First-principles data

- MgInAlO4 [R3m, rhombohedral]: MACE-MPA-0 (machine-learned potential) volume 12 A^3/atom
- ordered ZnS0.25Te0.75 [P3m1, trigonal]: optB88-vdW volume 28 A^3/atom
- Al3PBi2 [P3m1, trigonal]: AM05 volume 28 A^3/atom
- VMoN [Imma, orthorhombic]: HSEsol volume 11 A^3/atom
- Ti2Ru6B [Fm-3m, cubic]: DFT (r2SCAN) volume 13 A^3/atom
- Cd2Hg3S3Se2 [Imm2, orthorhombic], under biaxial strain of +1.2% in the (001) plane: DFT (r2SCAN) volume 27 A^3/atom
- CdZn3STe3 [Amm2, orthorhombic]: HISS volume 28 A^3/atom
- L11 PdAg [R-3m, rhombohedral]: PET-MAD-S 1.6 (machine-learned potential) volume 16 A^3/atom
- MoRuIrO6 [P3m1, trigonal], under biaxial strain of -1% in the (0001) plane: PET-OMat-S (machine-learned potential) volume 10 A^3/atom
- GeV3C3Sn [Amm2, orthorhombic]: PET-MAD-S 1.6 (machine-learned potential) volume 15 A^3/atom
- K2LiScI2Br4 [I4/m]: DFT-PBEsol volume 31 A^3/atom
- Cs2PbClBr5 [I4mm]: DFT (r2SCAN) volume 37 A^3/atom
- ordered Si0.5Sn0.5 [P-6m2, hexagonal], at a pressure of 1.5 GPa: DFT-PBEsol volume 26 A^3/atom
- Zr2MnRh [P4/mmm]: hybrid DFT (HSE06) volume 17 A^3/atom
- MgIn2Se4 [I422, tetragonal]: BEEF-vdW volume 28 A^3/atom
- ordered Si0.5Ge0.5 [P2_1, monoclinic], [100] axis strained uniaxially by -3%: Tersoff (force field) volume 20 A^3/atom
- MoTlOCl4 [C2, monoclinic], under biaxial strain of +0.75% in the (100) plane: vdW-DF-C09 volume 22 A^3/atom
- Cd2MnI5Cl [Cm, monoclinic], [100] axis strained uniaxially by -1.5%: DFT (LDA) volume 30 A^3/atom
- Cs3Au2Cl2Br3 [I4/mmm]: rMS-RPBEl volume 42 A^3/atom
- BaSrLa4Zn2O10 [I422]: DFT-PBEsol volume 15 A^3/atom
- Ag2GeTe3 [Imm2, orthorhombic]: DFT (r2SCAN) volume 31 A^3/atom
- CaAu2AgZn2 [P-3m1, trigonal]: hybrid DFT (HSE06) volume 20 A^3/atom
- HfRhCuSi2 [F222, orthorhombic]: DFT (r2SCAN) volume 15 A^3/atom
- Zn2HgAsI3 [Pm, monoclinic]: DFT (LDA) volume 32 A^3/atom